LDA run on ordered Zr₀.₂₅Ti₀.₇₅O₂ [Cm] finished: volume per atom = 12.2 A^3/atom
LDA run on FeCoB [Ima2], -0.75% (001) biaxial strain finished: density of states within about 0.2 eV of the Fermi energy = 0.858 states/eV per atom, DOS spin polarization near E_F = -29.05 %, maximum local spin moment = 1.742 μ_B
PET-OMat-S (machine-learned potential) run on Cu₂SiP₂Cl₂ [Fmm2] finished: enthalpy of formation = -0.31 eV per atom
r2SCAN run on ordered Mg₀.₂Zn₀.₈O [R3m], at 20 gigapascals finished: electron effective mass m* = 0.25 m₀